## the CsCl-type NiAl(110) / one sheet of 2H-TaS2 / CsCl-type NiAl(110) junction, listed from the bottom up, matched at 4:5:4 surface cells, strained by up to 1.4%, each crystal's close-packed rows turned from the last one's by 25° then 25°, taking the sheet's zigzag rows
r2SCAN+rVV10 results
remark: an idealized interface
net Q_Bader/A of the bottom NiAl: 3.4 e/nm²
net Bader charge per area of the 2H-TaS2: -6.9 e/nm²
net Bader charge per unit area on the top NiAl: 3.4 e/nm²